Crystal	Case	Method	Remark	Result
Pca2₁ ZrO$_2$ with Ba on 3.12% and W on 3.12% of the cation sites	stress-free, one quasi-random Zr30BaWO64 cell, single domain, axis 1 the long one and 3 along the polarization as counted from fluorite	DFT-r2SCAN	not checked against measurements; uncertain, as one strain is very soft	piezoelectric tensor component d$_{33}$ -3.9 pm/V; piezoelectric tensor component d$_{31}$ -14.7 pm/V; piezoelectric tensor component d$_{32}$ -1.6 pm/V; piezoelectric tensor component d$_{15}$ -7.5 pm/V; piezoelectric tensor component d$_{24}$ 9.9 pm/V
polar orthorhombic Hf$_{0.25}$Zr$_{0.75}$O$_2$ (space group 29) with a cation-site Si fraction of 3.12%	stress-free, one quasi-random Zr24Hf7SiO64 cell, single domain, axis 1 the long one and 3 along the polarization as counted from fluorite	DFT (LDA)	not checked against measurements	piezoelectric tensor component d$_{33}$ -3.2 pm/V; piezoelectric tensor component d$_{31}$ -2.0 pm/V; piezoelectric tensor component d$_{32}$ -2.6 pm/V; piezoelectric tensor component d$_{15}$ -3.2 pm/V; piezoelectric tensor component d$_{24}$ 10.9 pm/V; thin-film piezoelectric coefficient d33,f along c, substrate-clamped -4.67 pm/V
polar orthorhombic (Pca21) HfO2 with S on 3.12% of the anion sites	stress-free, Hf32O62S2 cell, single domain, axis 1 the long one and 3 along the polarization as counted from fluorite	DFT-r2SCAN	not checked against measurements	piezoelectric tensor component d$_{33}$ -2.3 pm/V; piezoelectric tensor component d$_{31}$ -2.8 pm/V; piezoelectric tensor component d$_{32}$ -2.1 pm/V; piezoelectric tensor component d$_{15}$ -2.7 pm/V; piezoelectric tensor component d$_{24}$ 8.0 pm/V; thin-film piezoelectric coefficient d33,f along c, substrate-clamped -3.81 pm/V
wurtzite GaN with 4.17% Be and 4.17% Zr on the cation sublattice	stress-free, one quasi-random Ga44Be2Zr2N48 cell, single domain	DFT-PBEsol	the same calculation in r2SCAN+rVV10 missed its lab check	piezoelectric tensor component d$_{33}$ 3.2 pm/V; piezoelectric tensor component d$_{31}$ -1.6 pm/V; piezoelectric tensor component d$_{15}$ -3.2 pm/V; thin-film piezoelectric coefficient d33,f along c, substrate-clamped 2.33 pm/V
vacancy-compensated Pr-doped Pca2₁ Hf$_{0.5}$Zr$_{0.5}$O$_2$, Pr on 18.8% of cation sites and vacancies on 4.69% of O sites	stress-free, one quasi-random Hf13Zr13Pr6O61 cell, single domain, axis 1 the long one and 3 along the polarization as counted from fluorite	DFT-r2SCAN	not checked against measurements; the polar phase is strongly distorted	piezoelectric tensor component d$_{33}$ -0.1 pm/V; piezoelectric tensor component d$_{31}$ -0.1 pm/V; piezoelectric tensor component d$_{32}$ -1.8 pm/V; piezoelectric tensor component d$_{15}$ 2.2 pm/V; piezoelectric tensor component d$_{24}$ 7.6 pm/V; thin-film piezoelectric coefficient d33,f along c, substrate-clamped -0.67 pm/V
polar orthorhombic (Pca21) Hf$_{0.5}$Zr$_{0.5}$O$_2$ with C on 1.56% of the anion sites and compensating vacancies on 1.56% of the O sites	stress-free, one quasi-random Hf16Zr16CO62 cell, single domain, axis 1 the long one and 3 along the polarization as counted from fluorite	DFT (LDA)	not checked against measurements	piezoelectric tensor component d$_{33}$ -2.0 pm/V; piezoelectric tensor component d$_{31}$ -0.7 pm/V; piezoelectric tensor component d$_{32}$ -2.0 pm/V; piezoelectric tensor component d$_{15}$ -0.8 pm/V; piezoelectric tensor component d$_{24}$ 11.1 pm/V; thin-film piezoelectric coefficient d33,f along c, substrate-clamped -2.95 pm/V
Si-doped wurtzite Zn$_{0.67}$Mg$_{0.33}$O with Si on 2.08% of cation sites and charge-compensating vacancies on 2.08% of cation sites	stress-free, one quasi-random Zn30Mg16SiO48 cell, single domain	DFT-PBEsol	the same calculation in r2SCAN+rVV10 missed its lab check	piezoelectric tensor component d$_{33}$ 16.1 pm/V; piezoelectric tensor component d$_{31}$ -7.6 pm/V; piezoelectric tensor component d$_{15}$ -11.8 pm/V; thin-film piezoelectric coefficient d33,f along c, substrate-clamped 8.08 pm/V
ZrO$_2$ in the polar orthorhombic Pca2_1 structure with Mg replacing 3.12% of the cations and O vacancies on 1.56% (compensating) and 3.12% (uncompensated) of the O sites	stress-free, one quasi-random Zr31MgO61 cell, single domain, axis 1 the long one and 3 along the polarization as counted from fluorite	r2SCAN+rVV10	not checked against measurements; functionals disagree widely	piezoelectric tensor component d$_{33}$ -3.3 pm/V; thin-film piezoelectric coefficient d33,f along c, substrate-clamped -4.26 pm/V